DFT results

monoclinic C15H11FO in Cc | HSE06 | calculated minimum direct band gap 3.28 eV | calculated electronic band gap E_g with SOC included 3.28 eV
orthorhombic FrNiCoF6 in Imma | r2SCAN+U | calculated minimum direct band gap 1.15 eV | calculated electronic band gap E_g with SOC included 1.10 eV
Ba4SiI4 in C2/m | r2SCAN+rVV10 | calculated minimum direct band gap 0.50 eV | calculated electronic band gap E_g with SOC included 0.47 eV
K3P6N11 in P4132 | HSE06 | calculated minimum direct band gap 5.40 eV | calculated electronic band gap E_g with SOC included 5.40 eV